## Ti4Ni3 (P6/mmm)
r2SCAN results
enthalpy of formation: -0.3 eV per atom

## TiSi4C5 (Imm2)
r2SCAN results
enthalpy of formation: -0.3 eV per atom